Compound & Case & Functional & Remark & BE(Hf 4f7/2) relative to E$_{vac}$ of the surface prior to adsorption (single-line experimental calibration) [eV] \\
\hline
aminated monoclinic HfO$_2$(001) with 3.8 × 10¹⁴ cm⁻² bridging NH$_2$ and 3.8 × 10¹⁴ cm⁻² bridging OH & surface Hf atom (bonded to 5 O and N, and to N of the adsorbate; 1.2 Å below the adsorbate-free surface's top heavy atom) beside intact adsorbed pyridine, adsorbate coverage of 0.95 per nm² & HSE06 ΔSCF on r²SCAN+rVV10 geometries & its lab check passed, but had no case like this; the surface is metastable, as it has a lower form; its calibration, in a metal, may not carry over; less sure for a transition metal in a compound & 20.66 \\